Computed values

## CdAgLiGeSe3Te (P1)
mBEEF results
remark: doubtful: it includes the strain energy of another functional's geometry
mixing enthalpy with respect to Cm Li2CdGeSe3Te and Cm Ag2CdGeSe3Te: -0.795 meV/atom